Calculated properties

When Pd on Si's site at the perfect 60° dislocation in Si [Fd-3m] (Burgers vector 1/2⟨110⟩, line along ⟨110⟩, glide plane (111), core structure: glide set, with a 5/7 ring and its core atoms paired along the line, one defect per 15.4 Å of line) is calculated with dielectric-dependent r2SCAN hybrid on r2SCAN geometries (remark: the same calculation in r2SCAN missed its lab check), the binding energy to the dislocation (positive if they attract, charge 0) is 2.05 eV.

When the reaction Ta(CH3)(NH3)Cl2* → Ta(NH3)Cl2* + CH3* on N-terminated ε-TaN(10-11) is calculated with RPBE//rev-vdW-DF2, the activation barrier from the adsorbed reactant is 0.62 eV.

We ran PBEsol on CaTiO3 (perovskite, 8 f.u. cell, 6 Nd in place of Ca, 6 Al in place of Ti) (single SQS realization in space group Pm, no external stress, a ≤ b ≤ c in the pseudocubic frame) (remark: not checked against measurements) and found that its lattice constant a is 3.765 Å, its lattice constant b is 3.769 Å, its lattice constant c is 3.777 Å, its volume per formula unit is 53.59 Å³ and its mean bond angle at the anions that join octahedra is 160.3 degrees.

We ran r2SCAN+rVV10 on one He atom in Y2Si2O7 glass (at one cell's bottleneck, in a ring of 3 Y and 3 O atoms, centred 1.88 Å from the nearest atom of the undisturbed glass, closest contact He to O 2.09 Å) (remark: not checked against measurements; a learned potential made the glass; bonds of the glass change) and found that its barrier to permeation (highest point of the easiest path through the glass, relative to the free gas) is 1.22 eV, its barrier to diffusion (highest point of the easiest path through the glass, relative to the lowest site) is 1.18 eV and its zero-point correction to the barrier to permeation is 0.08 eV.

When a nearest-neighbor B_Ga–Zn_Ga pair in ZB gallium(III) arsenide (charge -1, Cs symmetry, atom: the defect's B, with 4 As as neighbours) is calculated with r2SCAN, the single-atom (Einstein) wavenumber (stiffest axis, with all other atoms held) is 495 cm-1, the single-atom (Einstein) wavenumber (middle axis, with all other atoms held) is 471 cm-1 and the single-atom (Einstein) wavenumber (softest axis, with all other atoms held) is 463 cm-1.

We ran r2SCAN+rVV10//rev-vdW-DF2 on the reaction Ni(iPr-dad)2* → Ni(iPr-dad)* + iPr-dad* on Ni/Si-terminated NiSi(111) precovered with 2.6 Si per nm² (1.54 nm² cell, iPr-dad: 1,4-diisopropyl-1,4-diazabutadiene) (remark: the same calculation in rev-vdW-DF2 missed its lab check on clean surfaces' barriers; the saddle has no imaginary mode on a rigid slab; the surface itself rearranges; DFT didn't follow the whole path) and found that its activation barrier from the adsorbed reactant is 0.45 eV and its energy of the transition state relative to the gas-phase reactant is -1.35 eV.

When oxygen vacancy with 2 incorporated hydrogen atoms near the interface of amorphous La2O3 on amorphous SiO2 (6.0 Å into the a-SiO2 from interface 1) is calculated with HISS (remark: one site in one model; not checked against measurements), the passivation reaction energy (negative if exothermic) exchanging atoms with H2 molecules (Fermi level at mid-gap of amorphous La2O3) is -1.30 eV.

We ran PBEsol on S diffusion along a Σ9 symmetric tilt grain boundary in bcc Mo with (114) boundary plane and [1-10] tilt axis (remark: the same calculation in r2SCAN missed its lab check; may depend on the cell's width) and found that its migration barrier of the S interstitial or interstitialcy (along [22-1]) is 3.06 eV.

We ran r2SCAN on Bi migration by the vacancy mechanism in MoC [P-6m2] (on C's site, paired with a vacancy of C) and found that its Bader charge of Bi (at the transition state) is -0.22 e, its magnetic moment of Bi (at the transition state) is 0 μB, its relaxation volume (at the transition state) is 24.1 Å³, its shortest Bi-C distance (at the transition state) is 2.35 Å and its shortest Bi-Mo distance (at the transition state) is 2.37 Å.

When the reaction Ru(C6H6)(chd)* + O* → Ru(chd)* + cyclo[CH(O)CHCHCHCHCH]* on Ru(0001) precovered with 5.0 O per nm² (1.59 nm² cell, chd: 1,3-cyclohexadiene) is calculated with harmonic transition-state theory on r2SCAN+rVV10//rev-vdW-DF2 (remark: the same calculation in rev-vdW-DF2 missed its lab check on clean surfaces' barriers; only an estimate, as no saddle converged; may be too fast, as any rise to the separated fragments isn't counted), the log10 of the forward rate constant in s⁻¹ (200 °C, per site at unit coverages) is -0.3, the log10 of the forward rate constant in s⁻¹ (300 °C, per site at unit coverages) is 1.9 and the log10 of the forward rate constant in s⁻¹ (400 °C, per site at unit coverages) is 3.5.

We ran optB88-vdW//rev-vdW-DF2 on AlH2(Me-amd) adsorbed on Al/Cu-terminated θ-CuAl2(101) (Me-amd: N,N'-dimethylacetamidinate) (remark: the same calculation in rev-vdW-DF2 missed its lab check) and found that its adsorption energy (negative if bound) is -1.62 eV and its formation energy (against Al(s), CH4(g), NH3(g) and H2(g)) is 2.21 eV.

We ran rev-vdW-DF2 on an ordered monolayer of the carboxylic acid C12H25NO2 (R-COOH → RCOO* + ½ H2, R = 11-aminoundecyl) on bare (111)-oriented gold surface (5.49 molecules per square nanometre, with 2 in the computational cell) (remark: this kind of calculation missed its lab check; such tilts were far too large; without the herringbone reconstruction) and found that its mean tilt of the tails from the surface normal is 29 degrees.

We ran r2SCAN on K diffusion via vacancies in hexagonal vanadium mononitride [P-6m2, no. 187] (substituting for V, as a complex with a vacant V site) (remark: a structure wasn't relaxed in its final electronic state) and found that its Bader charge of K (at the transition state) is 0.60 e, its magnetic moment of K (at the transition state) is 0.07 μB, its relaxation volume (at the transition state) is 12.1 Å³, its shortest K-N distance (at the transition state) is 2.20 Å and its shortest K-V distance (at the transition state) is 2.66 Å.

We ran r2SCAN on an O atom (bonded to 3 Ga; 3.32 Å from the defect) at interstitial H (charge +1; as a hydroxyl; nearest metals Ga at 2.5 Å, Ga at 2.6 Å, Ga at 2.8 Å, Ga at 2.9 Å and In at 3.1 Å) in amorphous In-Ga mixed oxide with a molar In-to-Ga ratio of 1:2 (remark: not checked against measurements; a learned potential made the glass; includes a lasting rearrangement of the glass; without the cell's charged background, about 0.2 eV higher per unit of positive charge; with the core hole its sign may differ) and found that its initial-state O 1s binding-energy shift (relative to its element's mean in the defect-free film) is 0.03 eV and its initial-state O 1s binding-energy shift (relative to the same atom without the defect) is 0.30 eV.

When OH⁻-mediated In–P bond scission in the InP model cluster InCl2(H2O)-PH2 in water (with 3 extra water molecules treated explicitly, 1 mol L⁻¹ etchant, via hydrolysis) is calculated with ωB97M-V/SMD//B3LYP-D4 (remark: this method missed its lab check; in ωB97M-V/SMD it lies below a neighboring minimum, so is no barrier from that side; includes the metal's uptake of water; the metal may hold too few waters), the Gibbs energy of the second transition state relative to the separated reactants (In-P breaks, 25 °C) is -13.0 kJ/mol.

When a surface O atom (bonded to 2 Zr, and to Hf of the adsorbate; 0.1 Å above the adsorbate-free surface's top heavy atom) beside the adsorbed product of the step Hf(NMe2)3* → Hf(NMe2)2* + NMe2* (earlier: Hf(NMe2)4 dissociates at its bond to NMe2) on bare m-ZrO2(-111) surface (surface concentration Γ = 0.75 nm⁻²) is calculated with r2SCAN ΔSCF on r2SCAN+rVV10 geometries (remark: its lab check passed, but had no case like this; the product may have lower forms), the core-level O 1s binding energy (from the vacuum level of the adsorbate-free surface, calibrated to one measured line) is 535.17 eV, the core-level O 1s binding-energy shift (relative to the substrate's own line) is 0.02 eV, the initial-state part of the O 1s shift (relative to the substrate's own line) is -0.09 eV and the final-state (screening) part of the O 1s shift (relative to the substrate's own line) is 0.11 eV.

We ran r2SCAN+rVV10 on B_i in rhombohedral Bi3SbTe6 [R-3m, no. 166] (chemically ordered alloy) and found that its Bader charge of the B atom (defect charge +3) is -0.06 e and its Bader charge of the B atom (defect charge +1) is -0.09 e.

When a nearest-neighbor P_Si–V_Si pair in 3C-carborundum [F-43m, no. 216] (3C polytype, charge 0, spin 3/2, about Cs symmetry, nucleus: Si with 4 C at 1.84 to 1.90 Å, 1.84 Å from the atom with the most spin) is calculated with PBEsol on HSE06 geometries (remark: the isotropic part lacks core polarization), the isotropic ²⁹Si hyperfine coupling a is 7.41 MHz and the axial ²⁹Si hyperfine coupling b (A∥ = a + 2b) is -0.18 MHz.

We ran a mean-field microkinetic model on optB88-vdW//rev-vdW-DF2 (worse than guessing on published processes) on thermal ALD of Al3Ti on Al-terminated Al3Ti(110) from Ti(CH3)Cl3, then AlH3(N(CH3)3) (doses: 10 Pa for 2 s then 100 Pa for 10 s, with 5 s purges) (remark: this model missed its lab check; growth from the precursor alone may be false; the model has no sink for the precursor's carbon, so any that stays limits growth; saturation is unsure, as dense layers rebuild the surface; the cycles deposit an excess of the co-reactant's metal, off the film's composition, with solid Al4C3 favoured; the amount may depend on the film's assumed reach; the co-reactant alone keeps depositing its own metal) and found that its net Ti growth per cycle (200 °C) is 5.4 atoms/nm².

When Nb_Si in orthorhombic titanium monosilicide [Pnma, no. 62] is calculated with r2SCAN, the Bader charge of Nb is -0.25 e, the magnetic moment of Nb is 0 μB, the relaxation volume is 9.6 Å³, the shortest Nb-Ti distance is 2.53 Å and the shortest Nb-Si distance is 2.58 Å.

We ran HSE06 on r2SCAN geometries on a Zn atom (bonded to 5 O; 3.78 Å from the defect) (the lower in coupling of 2 such) at an O vacancy with one H 2.8 Å away (charge -1; as H on metal; the missing O was bonded to 2 In, 1 Ga and 1 Zn; the metals nearest to the vacant site are In at 1.5 Å, In at 2.1 Å, Zn at 2.2 Å, Ga at 2.2 Å and Ga at 3.4 Å) in amorphous InGaZnO_x (In/Ga/Zn molar ratio 3/1/2) (remark: such values missed their lab check; a learned potential made the glass; metals trap two of the electrons, and in HSE06 such forms are almost never as stable as charge +1) and found that its quadrupole coupling C_Q of ⁶⁷Zn is -25.6 MHz.

When F on O's site next to In on Sn's site in alpha-SnO [P4/nmm] (charge 0, atom: F with 3 Sn at 2.32 to 2.36 Å, 1 In at 2.51 Å and 4 O at 2.62 to 2.71 Å, part of the defect) is calculated with PBEsol ΔSCF on r2SCAN geometries (remark: such values missed their lab check, which had only other elements), the core-level F 1s binding-energy shift (relative to F on O's site at charge +1) is -0.37 eV.

When one F atom on free-standing monolayer 1H-WS2 with two S vacancies, one in each face and as close as they can be is calculated with transition-state theory on r2SCAN+rVV10 (remark: not checked against measurements; bonds of the sheet break open; only between two bound sites, not for getting free; rough, by a factor of ten or more; no tunnelling), the log10 of the rate of crossing the barrier through the sheet in s⁻¹ (from where it lands, 25 °C) is -38.6, the log10 of the prefactor for crossing the barrier through the sheet in s⁻¹ (from where it lands, 25 °C) is 12.7, the log10 of the rate of crossing the barrier through the sheet in s⁻¹ (from where it lands, 400 °C) is -10.0 and the log10 of the prefactor for crossing the barrier through the sheet in s⁻¹ (from where it lands, 400 °C) is 12.7.

We ran RPBE//rev-vdW-DF2 on HCN adsorbed on the Si-terminated Mo3Si(110) surface precovered with 17.7 Si atoms/nm² (1.35 nm² surface supercell) (remark: the same calculation in rev-vdW-DF2 missed its lab check on clean surfaces; the search may have missed a lower arrangement of the layer) and found that its adsorption energy (negative if bound) is -0.67 eV and its change in adsorption energy from the clean surface (positive if weaker) is 0.00 eV.